Relaxed structures from a DFT study of Au on Zn's site in MgZn3Se4 (P-43m)

They can include metastable forms and reference structures, such as a clean host or a free molecule. Learned potentials proposed many of the starting structures, and made any amorphous part.

A periodic cell (AuMg6Se24Zn17, net moment 1 μB), relaxed in HSE06:
48
Lattice="-5.7376 -5.7376 5.7376 -5.7376 5.7376 5.7376 -5.7376 0 -11.4751" pbc="T T T"
Se -7.2 -1.424 -9.981
Se -9.989 -1.466 -7.192
Se -7.345 1.508 -7.108
Zn -8.492 -2.841 -5.809
Mg -5.721 0.073 -5.764
Mg -11.486 -5.663 -5.701
Mg -11.491 -0.044 -5.709
Zn -8.719 2.896 -5.658
Se -9.862 -4.233 -4.359
Se -7.151 -1.445 -4.292
Se -10.044 1.427 -4.22
Au -11.476 -2.966 -2.87
Zn -8.589 -0.049 -2.862
Zn -2.866 -0.023 -2.866
Zn -11.473 2.884 -2.865
Zn -5.754 2.861 -2.893
Se -7.168 -4.257 -1.452
Se -4.265 -1.471 -1.453
Se -12.902 1.43 -1.509
Se -7.217 1.471 -1.481
Se -10.007 4.313 -1.484
Se -9.913 -1.514 -1.398
Mg -11.457 -0.042 -0.016
Mg -5.751 0.006 -0.008
Zn -8.619 2.88 -0.021
Zn -8.53 -2.878 0.067
Se -10.003 1.465 1.449
Se -9.985 -4.265 1.484
Se -12.96 -1.465 1.464
Se -7.166 -1.451 1.514
Se -4.301 1.477 1.464
Se -7.208 4.263 1.461
Zn -5.719 -2.877 2.896
Zn -14.306 0.038 2.876
Zn -8.606 0.015 2.874
Zn -2.899 0.034 2.875
Zn -11.452 2.867 2.862
Zn -5.758 2.866 2.884
Se -10.049 -1.452 4.234
Se -7.223 -4.265 4.261
Se -7.205 1.464 4.299
Se -4.323 4.293 4.3
Zn -8.682 -2.882 5.675
Mg -11.459 0.007 5.759
Zn -8.586 2.888 5.762
Se -7.306 -1.514 7.146
Se -9.988 1.477 7.226
Zn -8.621 -0.043 8.611

A periodic cell (AuMg6Se24Zn17, charge -1), relaxed in HSE06:
48
Lattice="-5.7376 -5.7376 5.7376 -5.7376 5.7376 5.7376 -5.7376 0 -11.4751" pbc="T T T"
Zn -8.629 -0.027 -8.573
Se -10.021 -1.504 -7.174
Se -7.276 1.393 -7.163
Mg -5.739 0.006 -5.767
Zn -8.623 2.827 -5.759
Mg -11.459 -5.731 -5.722
Zn -8.574 -2.909 -5.734
Mg -11.484 -0.021 -5.72
Se -9.918 -4.346 -4.331
Se -7.176 -1.472 -4.279
Se -10.015 1.449 -4.26
Au -11.465 -2.887 -2.882
Zn -8.58 -0.006 -2.861
Zn -2.861 -0.01 -2.878
Zn -11.468 2.859 -2.879
Se -7.188 -4.29 -1.471
Se -4.268 -1.469 -1.465
Se -12.921 1.45 -1.496
Se -7.163 1.487 -1.48
Se -9.995 4.274 -1.485
Se -9.916 -1.416 -1.421
Zn -8.578 -2.851 -0.014
Mg -11.454 -0.02 -0.033
Mg -5.739 -0.004 -0.003
Zn -8.605 2.863 -0.021
Se -9.978 -4.29 1.438
Se -12.916 -1.504 1.423
Se -7.194 4.266 1.449
Se -7.179 -1.468 1.489
Se -1.468 -1.462 1.469
Se -4.271 1.448 1.455
Se -10.01 1.47 1.457
Zn -11.45 -2.88 2.82
Zn -14.307 -0.028 2.822
Zn -5.747 -2.88 2.901
Zn -8.599 0.007 2.861
Zn -11.476 2.862 2.867
Zn -5.723 2.862 2.854
Se -10.021 -1.468 4.234
Se -7.219 -4.29 4.285
Se -7.189 1.471 4.264
Se -4.284 4.266 4.263
Zn -8.62 -2.852 5.734
Mg -11.46 -0.005 5.726
Zn -8.595 2.864 5.741
Se -7.282 -1.418 7.143
Se -10.034 1.486 7.201
Zn -8.618 -0.008 8.581

A periodic cell (AuMg6Se24Zn17, net moment 1 μB), relaxed in HSE06:
48
Lattice="-5.7376 -5.7376 5.7376 -5.7376 5.7376 5.7376 -5.7376 0 -11.4751" pbc="T T T"
Se -7.192 -1.438 -9.995
Se -9.976 -1.468 -7.203
Se -7.309 1.511 -7.132
Zn -8.495 -2.859 -5.816
Mg -5.72 0.05 -5.776
Mg -11.477 -5.689 -5.716
Mg -11.485 -0.059 -5.725
Zn -8.701 2.879 -5.677
Se -9.888 -4.232 -4.367
Se -7.149 -1.456 -4.303
Se -10.04 1.41 -4.241
Au -11.466 -2.888 -2.879
Zn -8.583 -0.054 -2.874
Zn -2.862 -0.031 -2.877
Zn -11.466 2.87 -2.878
Zn -5.755 2.856 -2.905
Se -7.16 -4.277 -1.466
Se -4.26 -1.481 -1.46
Se -12.892 1.412 -1.515
Se -7.206 1.457 -1.487
Se -10.005 4.302 -1.496
Se -9.894 -1.523 -1.39
Mg -11.452 -0.054 -0.023
Mg -5.746 -0.014 -0.018
Zn -8.615 2.872 -0.033
Zn -8.515 -2.909 0.064
Se -10.002 1.452 1.434
Se -7.202 4.255 1.447
Se -9.989 -4.284 1.47
Se -12.957 -1.47 1.451
Se -7.158 -1.466 1.504
Se -4.302 1.459 1.451
Zn -5.706 -2.882 2.889
Zn -14.316 0.033 2.855
Zn -8.6 0.005 2.861
Zn -2.881 0.033 2.862
Zn -11.446 2.861 2.852
Zn -5.754 2.859 2.871
Se -10.042 -1.465 4.22
Se -7.208 -4.285 4.251
Se -7.197 1.449 4.291
Se -4.314 4.278 4.287
Zn -8.684 -2.912 5.655
Mg -11.455 -0.013 5.743
Zn -8.584 2.872 5.754
Se -7.309 -1.53 7.12
Se -9.991 1.457 7.21
Zn -8.616 -0.053 8.601

A periodic cell (AuMg6Se24Zn17, charge +1, net moment 2 μB), relaxed in HSE06:
48
Lattice="-5.7376 -5.7376 5.7376 -5.7376 5.7376 5.7376 -5.7376 0 -11.4751" pbc="T T T"
Se -7.213 -1.442 -9.992
Se -7.378 1.488 -7.168
Zn -8.501 -2.813 -5.802
Mg -5.707 0.062 -5.788
Mg -11.506 -5.676 -5.686
Mg -11.478 -0.034 -5.704
Zn -8.715 2.924 -5.676
Se -9.828 -4.258 -4.307
Se -7.142 -1.43 -4.312
Se -10.043 1.451 -4.249
Au -11.475 -3.005 -2.885
Zn -8.539 0.026 -2.931
Zn -2.868 -0.014 -2.867
Zn -11.476 2.894 -2.87
Zn -5.72 2.856 -2.87
Se -7.146 -4.269 -1.473
Se -9.911 -1.485 -1.502
Se -4.268 -1.47 -1.469
Se -12.91 1.454 -1.49
Se -7.209 1.475 -1.474
Se -10.002 4.294 -1.482
Zn -8.539 -2.923 0.021
Mg -11.481 -0.033 -0.03
Mg -5.751 -0.008 -0.021
Zn -8.612 2.879 -0.004
Se -10.005 1.437 1.427
Se -9.995 -4.267 1.46
Se -12.924 -1.489 1.452
Se -7.207 -1.458 1.466
Se -4.33 1.468 1.472
Se -7.209 4.266 1.472
Zn -2.954 -0.028 2.83
Zn -11.438 2.869 2.837
Zn -5.757 -2.878 2.87
Zn -14.254 -0.035 2.91
Zn -8.609 0.005 2.869
Zn -5.775 2.868 2.899
Se -7.218 -4.263 4.28
Se -10.013 -1.458 4.272
Se -4.29 -1.483 4.288
Se -7.211 1.437 4.31
Se -4.339 4.307 4.312
Zn -8.677 -2.917 5.717
Zn -8.602 2.88 5.74
Mg -11.466 -0.008 5.762
Se -7.316 -1.479 7.245
Se -10.01 1.48 7.211
Zn -8.682 0.032 8.67

A periodic cell (AuMg6Se24Zn17, charge +3), relaxed in HSE06:
48
Lattice="-5.7376 -5.7376 5.7376 -5.7376 5.7376 5.7376 -5.7376 0 -11.4751" pbc="T T T"
Se -7.196 -1.422 -9.991
Se -9.985 -1.46 -7.219
Se -7.412 1.622 -7.155
Zn -8.421 -2.762 -5.881
Mg -5.702 0.094 -5.786
Mg -11.515 -5.648 -5.69
Mg -11.464 -0.067 -5.72
Zn -8.789 2.978 -5.598
Se -9.797 -4.125 -4.322
Se -7.134 -1.417 -4.321
Se -10.07 1.429 -4.238
Zn -8.549 0.009 -2.954
Au -11.474 -3.05 -2.879
Zn -2.869 -0.033 -2.868
Zn -11.475 2.898 -2.869
Zn -5.763 2.851 -2.85
Zn -14.412 0.013 -2.787
Se -7.133 -4.252 -1.468
Se -9.921 -1.572 -1.503
Se -4.259 -1.48 -1.466
Se -12.883 1.428 -1.502
Se -7.258 1.455 -1.472
Se -10.02 4.317 -1.48
Mg -11.492 -0.063 -0.011
Mg -5.76 -0.017 -0.034
Zn -8.63 2.881 -0.001
Zn -8.507 -2.988 0.081
Se -10.002 1.425 1.429
Se -10.011 -4.259 1.498
Se -12.966 -1.463 1.486
Se -7.208 -1.466 1.471
Se -4.347 1.476 1.464
Se -7.215 4.255 1.47
Zn -5.712 -2.883 2.85
Zn -2.942 0 2.778
Zn -11.424 2.88 2.829
Zn -8.608 0 2.871
Zn -5.788 2.873 2.906
Zn -14.263 -0.008 2.966
Se -7.201 -4.255 4.242
Se -10.015 -1.467 4.268
Se -7.209 1.421 4.312
Se -4.349 4.319 4.319
Zn -8.712 -2.987 5.654
Zn -8.583 2.882 5.736
Mg -11.463 -0.015 5.771
Se -7.306 -1.575 7.249
Se -9.963 1.46 7.206

A periodic cell (AuMg6Se24Zn17, charge +2, net moment 3 μB), relaxed in HSE06:
48
Lattice="-5.7376 -5.7376 5.7376 -5.7376 5.7376 5.7376 -5.7376 0 -11.4751" pbc="T T T"
Se -7.294 1.45 -7.19
Zn -8.54 -2.806 -5.784
Mg -5.676 0.01 -5.741
Zn -8.676 2.927 -5.693
Se -9.927 -4.28 -4.278
Se -7.172 -1.45 -4.291
Se -10.023 1.456 -4.269
Au -11.48 -2.871 -2.863
Zn -8.538 0.049 -2.936
Zn -2.869 -0.022 -2.87
Zn -11.477 2.882 -2.869
Zn -5.73 2.861 -2.858
Se -7.166 -4.264 -1.476
Se -9.921 -1.457 -1.462
Se -4.271 -1.466 -1.466
Se -12.931 1.458 -1.467
Se -7.209 1.471 -1.461
Se -10.008 4.263 -1.467
Zn -8.537 -2.941 0.05
Mg -11.494 0.009 0.014
Mg -5.743 -0.013 -0.017
Mg -0.065 0.011 0.005
Zn -8.604 2.869 0.013
Se -9.998 1.447 1.448
Se -10.004 -4.264 1.479
Se -12.939 -1.471 1.464
Se -7.204 -1.46 1.467
Se -4.31 1.473 1.474
Se -7.205 4.269 1.467
Zn -2.929 -0.045 2.794
Zn -5.744 -2.878 2.857
Zn -14.287 -0.045 2.945
Zn -8.606 0.001 2.868
Zn -11.437 2.868 2.853
Zn -5.776 2.869 2.882
Se -7.211 -4.265 4.258
Se -10.011 -1.457 4.271
Se -4.28 -1.47 4.277
Se -7.215 1.447 4.288
Se -4.308 4.289 4.293
Zn -8.677 -2.941 5.685
Mg -5.724 0.01 5.725
Zn -8.61 2.869 5.722
Mg -11.475 -0.013 5.755
Se -7.295 -1.457 7.199
Se -10.006 1.47 7.195
Se -7.209 4.264 7.207
Zn -8.676 0.047 8.671

A periodic cell (AuMg6Se24Zn17, net moment 1 μB), relaxed in DD-RSH-CAM:
48
Lattice="-5.7376 -5.7376 5.7376 -5.7376 5.7376 5.7376 -5.7376 0 -11.4751" pbc="T T T"
Se -7.193 -1.416 -9.987
Se -9.996 -1.458 -7.186
Se -7.335 1.499 -7.098
Zn -8.492 -2.839 -5.809
Mg -5.721 0.068 -5.764
Mg -11.485 -5.668 -5.701
Mg -11.491 -0.049 -5.709
Zn -8.719 2.898 -5.658
Se -9.873 -4.242 -4.369
Se -7.144 -1.437 -4.298
Se -10.055 1.418 -4.23
Au -11.476 -2.964 -2.87
Zn -8.589 -0.046 -2.862
Zn -2.866 -0.02 -2.866
Zn -11.472 2.886 -2.865
Zn -5.754 2.863 -2.892
Se -12.891 1.421 -1.498
Se -7.207 1.462 -1.471
Se -10.013 4.32 -1.478
Se -7.158 -4.266 -1.441
Se -9.919 -1.506 -1.392
Se -4.271 -1.463 -1.446
Mg -11.457 -0.047 -0.016
Mg -5.75 0.001 -0.008
Zn -8.619 2.882 -0.021
Zn -8.53 -2.876 0.067
Se -10.013 1.456 1.438
Se -9.995 -4.274 1.474
Se -12.954 -1.457 1.458
Se -7.159 -1.443 1.508
Se -4.311 1.468 1.453
Se -7.201 4.271 1.455
Zn -5.719 -2.875 2.896
Zn -14.306 0.042 2.876
Zn -8.606 0.018 2.874
Zn -2.899 0.037 2.875
Zn -11.451 2.869 2.862
Zn -5.758 2.868 2.884
Se -10.055 -1.444 4.24
Se -7.213 -4.274 4.272
Se -7.195 1.455 4.309
Se -4.329 4.301 4.306
Zn -8.682 -2.88 5.675
Mg -11.458 0.002 5.759
Zn -8.586 2.89 5.761
Se -7.299 -1.507 7.14
Se -9.998 1.468 7.215
Zn -8.621 -0.039 8.611

A periodic cell (AuMg6Se24Zn17, charge -1), relaxed in DD-RSH-CAM with forces of up to 0.11 eV/Å left:
48
Lattice="-5.7376 -5.7376 5.7376 -5.7376 5.7376 5.7376 -5.7376 0 -11.4751" pbc="T T T"
Zn -8.626 -0.023 -8.575
Se -10.027 -1.495 -7.17
Se -7.265 1.387 -7.156
Mg -5.739 0.004 -5.765
Zn -8.62 2.829 -5.761
Zn -8.577 -2.907 -5.732
Mg -11.484 -0.019 -5.721
Se -9.929 -4.352 -4.337
Se -7.169 -1.467 -4.283
Se -10.02 1.446 -4.268
Au -11.465 -2.884 -2.881
Zn -8.583 -0.005 -2.864
Zn -2.861 -0.01 -2.878
Zn -11.468 2.861 -2.878
Se -7.183 -4.297 -1.464
Se -4.274 -1.464 -1.458
Se -12.915 1.447 -1.488
Se -7.158 1.48 -1.476
Se -10.001 4.279 -1.477
Se -9.925 -1.408 -1.415
Zn -8.58 -2.853 -0.016
Mg -17.197 0.004 0.014
Mg -11.454 -0.018 -0.031
Mg -5.74 -0.005 -0.004
Zn -8.605 2.861 -0.021
Se -9.983 -4.298 1.432
Se -12.911 -1.496 1.419
Se -4.276 1.44 1.448
Se -7.188 4.271 1.441
Se -7.174 -1.464 1.481
Se -1.463 -1.457 1.462
Se -10.016 1.465 1.453
Zn -11.45 -2.881 2.819
Zn -14.31 -0.025 2.823
Zn -5.747 -2.881 2.902
Zn -8.6 0.007 2.861
Zn -11.476 2.861 2.869
Zn -5.723 2.862 2.852
Se -10.027 -1.464 4.241
Se -7.214 -4.298 4.29
Se -7.183 1.466 4.268
Se -4.291 4.27 4.267
Zn -8.618 -2.854 5.735
Mg -11.459 -0.005 5.726
Zn -8.595 2.862 5.741
Se -7.273 -1.411 7.136
Se -10.039 1.479 7.197
Zn -8.615 -0.007 8.584

A periodic cell (AuMg6Se24Zn17, net moment 1 μB), relaxed in DD-RSH-CAM with forces of up to 0.12 eV/Å left:
48
Lattice="-5.7376 -5.7376 5.7376 -5.7376 5.7376 5.7376 -5.7376 0 -11.4751" pbc="T T T"
Se -7.185 -1.431 -10.001
Se -9.981 -1.459 -7.199
Se -7.297 1.514 -7.128
Zn -8.495 -2.857 -5.817
Mg -5.72 0.052 -5.777
Mg -11.477 -5.688 -5.716
Mg -11.486 -0.062 -5.724
Zn -8.702 2.882 -5.676
Se -9.901 -4.23 -4.372
Se -7.142 -1.449 -4.31
Se -10.046 1.401 -4.247
Au -11.466 -2.886 -2.878
Zn -8.587 -0.057 -2.875
Zn -2.862 -0.031 -2.877
Zn -11.465 2.87 -2.878
Zn -5.756 2.856 -2.905
Se -4.266 -1.476 -1.453
Se -12.885 1.404 -1.509
Se -7.203 1.449 -1.482
Se -10.012 4.309 -1.491
Se -9.905 -1.525 -1.385
Mg -11.451 -0.056 -0.024
Mg -5.747 -0.014 -0.018
Zn -8.615 2.872 -0.034
Zn -8.515 -2.911 0.065
Se -12.952 -1.461 1.447
Se -10.008 1.446 1.427
Se -4.309 1.453 1.445
Se -7.196 4.261 1.44
Se -9.996 -4.291 1.466
Se -7.152 -1.46 1.499
Zn -5.703 -2.882 2.889
Zn -14.32 0.039 2.854
Zn -8.6 0.007 2.861
Zn -2.877 0.038 2.862
Zn -11.446 2.861 2.851
Zn -5.755 2.858 2.872
Se -10.047 -1.458 4.226
Se -7.201 -4.291 4.255
Se -7.19 1.442 4.299
Se -12.891 1.454 4.276
Se -4.321 4.284 4.293
Zn -8.684 -2.915 5.653
Mg -11.454 -0.013 5.743
Zn -8.584 2.871 5.755
Se -7.299 -1.534 7.116
Se -9.994 1.448 7.205
Zn -8.612 -0.056 8.603

A periodic cell (AuMg6Se24Zn17, charge +1, net moment 2 μB), relaxed in DD-RSH-CAM:
48
Lattice="-5.7376 -5.7376 5.7376 -5.7376 5.7376 5.7376 -5.7376 0 -11.4751" pbc="T T T"
Se -7.206 -1.434 -9.998
Se -7.371 1.492 -7.163
Zn -8.499 -2.811 -5.804
Mg -5.708 0.065 -5.791
Mg -11.505 -5.672 -5.683
Mg -11.475 -0.036 -5.702
Zn -8.717 2.927 -5.673
Se -9.834 -4.256 -4.312
Se -7.133 -1.423 -4.321
Se -10.05 1.444 -4.254
Au -11.475 -3.013 -2.885
Zn -8.539 0.027 -2.937
Zn -2.868 -0.012 -2.867
Zn -11.476 2.895 -2.87
Zn -5.72 2.856 -2.867
Se -9.924 -1.484 -1.503
Se -4.275 -1.464 -1.464
Se -12.902 1.447 -1.485
Se -7.206 1.466 -1.467
Se -10.009 4.302 -1.477
Zn -8.54 -2.928 0.019
Mg -11.485 -0.035 -0.031
Mg -5.751 -0.008 -0.021
Zn -8.613 2.88 -0.005
Se -12.917 -1.484 1.447
Se -10.011 1.427 1.416
Se -10.003 -4.273 1.454
Se -7.204 -1.452 1.456
Se -4.337 1.462 1.468
Se -7.203 4.271 1.466
Zn -2.953 -0.025 2.831
Zn -11.437 2.868 2.834
Zn -5.756 -2.878 2.867
Zn -14.255 -0.031 2.908
Zn -8.609 0.007 2.869
Zn -5.777 2.866 2.902
Se -7.209 -4.269 4.286
Se -10.016 -1.452 4.281
Se -4.297 -1.477 4.293
Se -7.205 1.427 4.321
Se -12.876 1.463 4.269
Se -4.348 4.314 4.321
Zn -8.675 -2.922 5.718
Zn -8.601 2.881 5.741
Mg -11.466 -0.008 5.762
Se -7.304 -1.478 7.248
Se -10.013 1.472 7.205
Zn -8.683 0.034 8.676

A periodic cell (AuMg6Se24Zn17, charge +3), relaxed in DD-RSH-CAM:
48
Lattice="-5.7376 -5.7376 5.7376 -5.7376 5.7376 5.7376 -5.7376 0 -11.4751" pbc="T T T"
Se -7.186 -1.408 -9.995
Se -9.993 -1.453 -7.215
Se -7.416 1.635 -7.146
Zn -8.408 -2.752 -5.894
Mg -5.701 0.106 -5.789
Mg -11.516 -5.637 -5.686
Mg -11.462 -0.074 -5.718
Zn -8.802 2.989 -5.585
Se -9.793 -4.112 -4.332
Se -7.118 -1.405 -4.336
Se -10.081 1.416 -4.243
Zn -8.547 0.008 -2.962
Au -11.474 -3.076 -2.878
Zn -2.868 -0.034 -2.868
Zn -11.475 2.9 -2.869
Zn -14.414 0.012 -2.779
Zn -5.763 2.849 -2.842
Se -9.933 -1.58 -1.507
Se -4.265 -1.475 -1.459
Se -12.871 1.414 -1.498
Se -7.257 1.445 -1.464
Se -10.03 4.331 -1.476
Mg -11.494 -0.069 -0.012
Mg -5.76 -0.019 -0.038
Zn -8.633 2.886 -0.007
Zn -8.506 -3.001 0.082
Se -10.006 1.412 1.414
Se -10.02 -4.264 1.495
Se -12.957 -1.455 1.483
Se -7.204 -1.458 1.459
Se -4.363 1.469 1.458
Se -7.209 4.26 1.463
Zn -5.712 -2.883 2.841
Zn -2.944 0.007 2.778
Zn -11.42 2.879 2.824
Zn -8.608 -0.001 2.871
Zn -5.792 2.871 2.911
Zn -14.262 -0.001 2.965
Se -7.191 -4.26 4.245
Se -10.019 -1.459 4.28
Se -7.204 1.407 4.327
Se -12.855 1.479 4.275
Se -4.365 4.331 4.333
Zn -8.713 -3 5.655
Zn -8.579 2.886 5.741
Mg -11.462 -0.016 5.774
Se -9.965 1.45 7.198
Se -7.293 -1.583 7.254

A periodic cell (AuMg6Se24Zn17, charge +2, net moment 3 μB), relaxed in DD-RSH-CAM:
48
Lattice="-5.7376 -5.7376 5.7376 -5.7376 5.7376 5.7376 -5.7376 0 -11.4751" pbc="T T T"
Se -7.278 1.435 -7.179
Zn -8.541 -2.801 -5.784
Mg -11.454 0.015 -5.756
Mg -5.664 0.004 -5.735
Zn -8.675 2.932 -5.694
Se -9.944 -4.293 -4.289
Se -7.162 -1.442 -4.301
Se -10.027 1.45 -4.279
Au -11.48 -2.869 -2.863
Zn -2.869 -0.019 -2.87
Zn -8.538 0.051 -2.941
Zn -11.477 2.879 -2.869
Zn -5.732 2.862 -2.851
Se -7.154 -4.269 -1.471
Se -4.278 -1.459 -1.461
Se -12.927 1.453 -1.457
Se -7.207 1.459 -1.452
Se -10.015 4.266 -1.463
Se -9.934 -1.446 -1.449
Mg -11.5 0.013 0.02
Mg -5.742 -0.013 -0.017
Mg -0.077 0.005 0
Zn -8.603 2.87 0.012
Zn -8.536 -2.949 0.051
Se -10.003 1.439 1.439
Se -10.013 -4.267 1.477
Se -12.934 -1.463 1.46
Se -7.201 -1.452 1.456
Se -4.322 1.468 1.468
Se -7.199 4.276 1.461
Zn -2.931 -0.044 2.785
Zn -5.742 -2.878 2.85
Zn -8.607 0.002 2.868
Zn -11.433 2.869 2.852
Zn -5.779 2.869 2.884
Zn -14.285 -0.044 2.953
Se -7.201 -4.268 4.259
Se -4.285 -1.462 4.28
Se -10.015 -1.449 4.282
Se -7.211 1.439 4.297
Se -4.318 4.298 4.302
Zn -8.678 -2.949 5.684
Zn -8.611 2.87 5.722
Mg -11.476 -0.013 5.755
Se -7.281 -1.447 7.185
Se -10.008 1.459 7.186
Se -7.202 4.266 7.202
Zn -8.677 0.049 8.677
